The reaction O-H* + SiMe3(NMe2) → O-SiMe3* + HNMe2 (first ligand exchange) on amorphous SiO₂ with 4.1 OH/nm² (1.45 nm² supercell) was studied in RPBE//r2SCAN+rVV10 (remark: r2SCAN+rVV10 missed its lab check on barriers; a barrierless path may exist; a higher saddle may lie on the way; one patch of a glass that a learned potential made; the saddle covers only a later part of the step), where its activation barrier (from the start of the path) equals 0.79 eV, its transition-state energy (relative to the separated reactants) equals 0.69 eV, its reverse barrier (from the adsorbed products) equals 1.23 eV and its overall barrier (largest rise from any state to a later one, desorption included) equals 0.89 eV.